Compound; Symmetry; Case; Method; Remark; Result
orthorhombic ordered W₀.₅Mo₀.₅Se₂; Pmma, no. 51; -; rVV10; -; cell volume per atom 21.5 Å^3/atom
hexagonal InTe; P6₃/mmc, no. 194; Pb dopant on an In site, 1 out of 16; r2SCAN+rVV10; doubtful: the moment doesn't fit the electron count, so bands are partly filled on this k-mesh; "total spin moment per cell 0.556 Bohr magnetons; maximum site-projected spin moment 0.069 Bohr magnetons"
hexagonal TiMoSe₂Te₂; P6̄m2, no. 187; neutral missing Mo atom, 24-atom simulation cell; DFT-LDA; -; N(E) within ~0.4 eV of EF 0.855 states/eV per atom
rhombohedral NaBiAsBr; R3m, no. 160; two-dimensional crystal, layer count 1; r2SCAN meta-GGA; -; theoretical Eg^dir 0.499 eV